DFT results

- LiSi in I41/a, electrons: r²SCAN + SOC (remark: The undoped crystal's own electrons and holes change the coefficient by 10 μV/K or more up to 10¹⁹ per cm³ at 300 K, up to 10²⁰ at 600 K and up to 10²⁰ at 900 K, and the second set's often at heavier doping and lower temperature too. Those values hang on the gap, and on giving electrons and holes the same relaxation time. r2SCAN usually makes a gap too narrow. HSE06 gives these bands a gap of 0.23 eV) thermopower at 900 K for a doping level of 1e+18 cm⁻³ -28 uV/K, thermopower at 900 K for a doping level of 1e+19 cm⁻³ -42 uV/K, thermopower at 900 K for a doping level of 1e+20 cm⁻³ -144 uV/K, thermopower at 900 K for a doping level of 1e+21 cm⁻³ -115 uV/K